First-principles data

Q: What does DFT-r2SCAN give for orthorhombic Mn₂HgS₂Te (#44) (remark: not the ground state; doubtful)?
A: The mean electron mass is 0.82 electron masses.

Task: estimate the DFT-r2SCAN result for tetragonal Li₂MgSiS₄ (#82) (-1% equibiaxial strain in (001)).
Answer: mean electron mass 0.49 electron masses

Task: estimate the rSCAN result for tetragonal Al₂SSe₂ (#109) (uniaxial [110] strain of -2.4%).
Answer: mean electron mass 0.42 electron masses

Task: estimate the DFT (LDA) result for rhombohedral CsSrCaO₆Br (#146).
Answer: mean electron mass 0.71 electron masses

Q: What does DFT-r2SCAN give for monoclinic K₂LaSbTe₃S (#6) (remark: doubtful)?
A: The mean electron mass is 0.33 electron masses.

Q: What does DFT-r2SCAN give for monoclinic Sr₂TeSeV₄O₁₆ (#12) (pressure: 4.5 GPa)?
A: The mean electron mass is 1.19 electron masses.

Q: What does DFT (LDA) give for monoclinic Sr₂Ca₄SeTe₅ (#12) (remark: doubtful)?
A: The mean electron mass is 0.34 electron masses.

Task: estimate the DFT-HSE06 result for monoclinic CaP₄ (#14).
Answer: mean electron mass 0.71 electron masses